## OH-terminated SiO2(101) (α-cristobalite, single silanols, 4.9 OH nm⁻²), etch step (*O)2(*S)SiF + H(g) → (*O)2SiHF + *S• (H• breaking the Si-S back bond, from the Si side; S in place of one of the site's O neighbours), 1.63 nm² cell
RPBE//r²SCAN+rVV10 results
remark: r2SCAN+rVV10 missed its lab check on barriers; a lower path may exist; semilocal DFT tends to lower or remove radicals' barriers
intrinsic activation barrier (referenced to the adsorbed reactants): 0.40 eV
ΔE_TS vs. isolated reactants: 0.48 eV
reverse barrier: 0.05 eV
largest energy rise from any state to a later one on the reaction profile (overall barrier): 0.48 eV